Simulation summary

Compound	System	Theory	Remark	Result
Ta at the coincidence interface of Rh(111) with Ta-terminated WC-type TaN(0001)	solute coverage 1 atom per 1.00 nm², 16:13 coincidence cell, 13.9° rotation, TaN strained 1.5% and 1.5%	DFT (r2SCAN)	this method missed its lab check; an idealized interface, with no sites tried inside the TaN; the host has moments that may be an artifact; the conductor would break within itself first	Rice-Wang strengthening energy per solute atom (positive = strengthening, negative = embrittling), solute remaining on the TaN surface 3.10 eV; change in ideal work of separation per unit area on solute segregation, solute remaining on the TaN surface 0.50 J/m2
CH<sub>3</sub>CH<sub>2</sub>OH on Ru(0001) with 2.9 TMM nm⁻² preadsorbed	1.02 nm² cell, tmm: trimethylenemethane	rev-vdW-DF2	this method missed its lab check on clean surfaces	ΔE<sub>ads</sub> (negative for stable adsorption) -0.32 eV
Sc in place of one Al atom 2.8 Å below the Al-terminated RuAl(100) surface	-	r2SCAN+rVV10 on rescaled rev-vdW-DF2 geometries	the same calculation in rev-vdW-DF2 missed its lab check on pure metals	energy to replace one aluminum atom with scandium using the elemental solids as reservoirs 0.38 eV; energy of the impurity at this site relative to the same kind of site 5.8 Å deep (negative means more stable here) 0.03 eV
bare a-Al<sub>2</sub>O<sub>3</sub> surface	Cl atom (bonded to Ti; Cl-Ti 2.24 Å) of intact adsorbed TiCl4, adsorbed at a surface density of 0.90 × 10¹⁴ per cm²	r2SCAN ΔSCF on r2SCAN+rVV10 geometries	its lab check passed, but had no case like this; one small patch, and a learned potential made the glass; at best metastable, as a reacted form is lower	Cl 2p3/2 core-level binding energy (CLBE, from the surface's pre-adsorption vacuum level, aligned to one measured peak) 204.73 eV